Compound & Space group & Functional & Result \\
\hline
Pt$_2$CuZn & P4/mmm & r²SCAN & volume 13.8 Å³ per atom \\
Y2Ta3Ge4 & P41212 & r²SCAN & formation energy -0.71 eV per atom \\
Ba$_3$Ca$_3$Au$_2$Si & P$\bar{6}$2m & r²SCAN & density 5.26 g/cm³; energy above competing phases 95 meV/atom; cohesive energy 3.14 eV/atom; states at Fermi level 0.87 per eV per atom \\
ZrMo$_3$Te$_6$I$_2$ & P6$_3$/mmc & r2SCAN+rVV10 & volume 27.1 Å³ per atom \\